Relaxed structures from a DFT study of the step RuO4 → RuO3* + O* on bare Cu(111)

They can include metastable forms, forms that only their symmetry keeps from distorting, and reference structures, such as a clean host or a free molecule. Many lattices were held, and may come from another functional. Learned potentials proposed many of the starting structures, and made any amorphous part.

A slab (64 Cu, 4 O and 1 Ru atoms, net moment 0.9 μB), relaxed in r2SCAN+rVV10 with the first 32 atoms held:
69
Lattice="10.07 0 0 -5.035 8.7209 0 0 0 19" pbc="T T F"
Cu 0 1.454 4.75
Cu 2.518 1.454 4.75
Cu 5.035 1.454 4.75
Cu 7.552 1.454 4.75
Cu -1.259 3.634 4.75
Cu 1.259 3.634 4.75
Cu 3.776 3.634 4.75
Cu 6.294 3.634 4.75
Cu -2.518 5.814 4.75
Cu 0 5.814 4.75
Cu 2.518 5.814 4.75
Cu 5.035 5.814 4.75
Cu -3.776 7.994 4.75
Cu -1.259 7.994 4.75
Cu 1.259 7.994 4.75
Cu 3.776 7.994 4.75
Cu 1.259 0.727 6.806
Cu 3.776 0.727 6.806
Cu 6.294 0.727 6.806
Cu 8.811 0.727 6.806
Cu 0 2.907 6.806
Cu 2.518 2.907 6.806
Cu 5.035 2.907 6.806
Cu 7.552 2.907 6.806
Cu -1.259 5.087 6.806
Cu 1.259 5.087 6.806
Cu 3.776 5.087 6.806
Cu 6.294 5.087 6.806
Cu -2.518 7.267 6.806
Cu 0 7.267 6.806
Cu 2.518 7.267 6.806
Cu 5.035 7.267 6.806
Cu 10.05 0.011 8.822
Cu 3.761 2.196 8.834
Cu 8.784 2.182 8.838
Cu -0.032 4.338 8.828
Cu -1.293 6.562 8.83
Cu 1.244 6.554 8.818
Cu 2.514 0.009 8.865
Cu 5.007 0.005 8.859
Cu 7.519 0.031 8.863
Cu 1.241 2.214 8.863
Cu 6.283 2.197 8.863
Cu -2.534 4.389 8.883
Cu 2.484 4.391 8.865
Cu 5.036 4.364 8.863
Cu -3.782 6.55 8.856
Cu 3.729 6.547 8.855
Cu -0.075 5.767 10.708
Cu 0.008 1.45 10.843
Cu 4.978 1.479 10.845
Cu 3.754 3.654 10.843
Cu 5.005 5.854 10.849
Cu 2.496 1.485 10.87
Cu -1.249 3.627 10.892
Cu -3.823 8.034 10.858
Cu 1.254 8.035 10.868
Cu 3.774 8.017 10.85
Cu 7.523 1.404 10.952
Cu 1.247 3.626 10.967
Cu 6.204 3.696 10.974
Cu -2.565 5.874 10.963
Cu 2.531 5.871 10.974
Cu -1.278 8.054 10.978
O 7.535 2.924 12.041
O 1.256 5.184 12.322
O -1.245 6.635 12.377
Ru 0.542 6.828 12.955
O 1.104 7.73 14.24

A slab (64 Cu, 4 O and 1 Ru atoms, net moment 0.9 μB), relaxed in rev-vdW-DF2 with the first 32 atoms held:
69
Lattice="10.07 0 0 -5.035 8.7209 0 0 0 19" pbc="T T F"
Cu 0 1.454 4.75
Cu 2.518 1.454 4.75
Cu 5.035 1.454 4.75
Cu 7.552 1.454 4.75
Cu -1.259 3.634 4.75
Cu 1.259 3.634 4.75
Cu 3.776 3.634 4.75
Cu 6.294 3.634 4.75
Cu -2.518 5.814 4.75
Cu 0 5.814 4.75
Cu 2.518 5.814 4.75
Cu 5.035 5.814 4.75
Cu -3.776 7.994 4.75
Cu -1.259 7.994 4.75
Cu 1.259 7.994 4.75
Cu 3.776 7.994 4.75
Cu 1.259 0.727 6.806
Cu 3.776 0.727 6.806
Cu 6.294 0.727 6.806
Cu 8.811 0.727 6.806
Cu 0 2.907 6.806
Cu 2.518 2.907 6.806
Cu 5.035 2.907 6.806
Cu 7.552 2.907 6.806
Cu -1.259 5.087 6.806
Cu 1.259 5.087 6.806
Cu 3.776 5.087 6.806
Cu 6.294 5.087 6.806
Cu -2.518 7.267 6.806
Cu 0 7.267 6.806
Cu 2.518 7.267 6.806
Cu 5.035 7.267 6.806
Cu 1.253 6.563 8.841
Cu 2.511 0.008 8.904
Cu 5.003 0.008 8.898
Cu 7.518 0.033 8.909
Cu 10.048 0.012 8.858
Cu 1.239 2.208 8.892
Cu 3.758 2.199 8.872
Cu 6.28 2.2 8.904
Cu 8.78 2.185 8.876
Cu -0.036 4.339 8.856
Cu 2.483 4.393 8.903
Cu 5.034 4.366 8.906
Cu 7.532 4.39 8.926
Cu 3.733 6.548 8.897
Cu 6.287 6.55 8.897
Cu -1.287 6.56 8.873
Cu -0.025 5.777 10.756
Cu 0.001 1.454 10.918
Cu 4.974 1.483 10.922
Cu 3.749 3.658 10.931
Cu 5 5.854 10.938
Cu -3.827 8.035 10.937
Cu 1.24 8.038 10.942
Cu 3.766 8.016 10.93
Cu 7.519 1.41 11.038
Cu 2.491 1.486 10.952
Cu -1.243 3.649 10.964
Cu 1.251 3.623 11.016
Cu -2.547 5.879 11.043
Cu 6.206 3.701 11.061
Cu 2.523 5.863 11.067
Cu -1.282 8.044 11.056
O 7.552 2.936 12.141
O 1.121 5.305 12.432
O -1.433 6.769 12.606
Ru 0.363 6.932 13.058
O 1.01 7.825 14.319

A slab (64 Cu, 4 O and 1 Ru atoms, net moment 0.9 μB), relaxed in PBEsol with the first 32 atoms held:
69
Lattice="10.07 0 0 -5.035 8.7209 0 0 0 19" pbc="T T F"
Cu 0 1.454 4.75
Cu 2.518 1.454 4.75
Cu 5.035 1.454 4.75
Cu 7.552 1.454 4.75
Cu -1.259 3.634 4.75
Cu 1.259 3.634 4.75
Cu 3.776 3.634 4.75
Cu 6.294 3.634 4.75
Cu -2.518 5.814 4.75
Cu 0 5.814 4.75
Cu 2.518 5.814 4.75
Cu 5.035 5.814 4.75
Cu -3.776 7.994 4.75
Cu -1.259 7.994 4.75
Cu 1.259 7.994 4.75
Cu 3.776 7.994 4.75
Cu 1.259 0.727 6.806
Cu 3.776 0.727 6.806
Cu 6.294 0.727 6.806
Cu 8.811 0.727 6.806
Cu 0 2.907 6.806
Cu 2.518 2.907 6.806
Cu 5.035 2.907 6.806
Cu 7.552 2.907 6.806
Cu -1.259 5.087 6.806
Cu 1.259 5.087 6.806
Cu 3.776 5.087 6.806
Cu 6.294 5.087 6.806
Cu -2.518 7.267 6.806
Cu 0 7.267 6.806
Cu 2.518 7.267 6.806
Cu 5.035 7.267 6.806
Cu 10.049 0.012 8.827
Cu 3.759 2.198 8.838
Cu 8.782 2.183 8.842
Cu -0.035 4.338 8.831
Cu -1.294 6.564 8.832
Cu 1.244 6.557 8.821
Cu 2.513 0.009 8.871
Cu 5.006 0.007 8.863
Cu 7.519 0.031 8.868
Cu 1.241 2.212 8.863
Cu 6.281 2.199 8.866
Cu 2.482 4.392 8.868
Cu 5.034 4.366 8.867
Cu 7.534 4.388 8.884
Cu 3.728 6.547 8.861
Cu 6.284 6.55 8.859
Cu -0.069 5.77 10.71
Cu 0.008 1.453 10.849
Cu 2.495 1.485 10.877
Cu 4.976 1.48 10.852
Cu -1.256 3.632 10.902
Cu 3.75 3.657 10.852
Cu 5.001 5.854 10.861
Cu -3.821 8.033 10.867
Cu 1.253 8.037 10.877
Cu 3.773 8.016 10.859
Cu 7.522 1.411 10.954
Cu 1.245 3.634 10.961
Cu 6.207 3.697 10.975
Cu -2.559 5.877 10.956
Cu 2.517 5.869 10.986
Cu -1.272 8.044 10.991
O 7.53 2.924 12.05
O 1.235 5.204 12.354
O -1.246 6.641 12.414
Ru 0.531 6.845 12.955
O 1.09 7.72 14.256
